Hf2S3Se (Cm), sheet, 2 layers by r2SCAN+rVV10 => E_vac − E_CBM 5.2 eV
(111) antifluorite SnMg₂ surface (Fm3̄m, No. 225), 3.9-Å-thick slab by r²SCAN => E_vac − E_CBM 3.1 eV
Pb₅Ge₃Se₈, 2D form by HSE06@PBE (remark: doubtful) => E_vac − E_CBM 2.9 eV
(010) GaCa₄LiAs₄ surface (Cm, No. 8), 8.5-Å-thick slab by PBE => E_vac − E_CBM 3.3 eV
(001) monoclinic Ag₂CO₃ surface, 14.8-Å-thick slab by r²SCAN => E_vac − E_CBM 5.4 eV
Si3H, sheet by LDA => E_vac − E_CBM 4.0 eV
(101) Bi₂O₂Se surface (I4/mmm, No. 139), 11.1-Å-thick slab by HSE06+D3(BJ) => E_vac − E_CBM 3.0 eV
beta-Si3N4 (P63/m), (0001) surface, 7.3 Å film by WC => E_vac − E_CBM 4.0 eV [observed: Si3N4 (amorphous): electron affinity 2.1 eV]
GaAlTe2 (P3m1), sheet, 1 layer by PBE+D3(BJ) (remark: doubtful) => E_vac − E_CBM 3.2 eV
(110) Pb₂SnS₃ surface (I4/mmm, No. 139), 6.0-Å-thick slab by PBE => E_vac − E_CBM 2.9 eV
cubic CsO4Cl (F-43m), (001) surface, 12.1 Å film by PBE0@PBE => E_vac − E_CBM 0.7 eV
Sc2SeTe2 (R-3m), sheet, 1 layer by LDA => E_vac − E_CBM 5.2 eV
CdSb4 (P21/c), (001) surface, 13.6 Å film by RPBE => E_vac − E_CBM 4.3 eV
(112̄0) Al₂InSb₃ surface (P3m1, No. 156), 6.6-Å-thick slab by LDA => E_vac − E_CBM 5.0 eV
(112̄0) Si₂GeSn surface (R3m, No. 160), 6.1 Å film with H-terminated surfaces by LDA => E_vac − E_CBM 3.5 eV
(101̄0) wurtzite MgTe surface (P6₃mc, No. 186), 7.9-Å-thick slab by LDA => E_vac − E_CBM 3.8 eV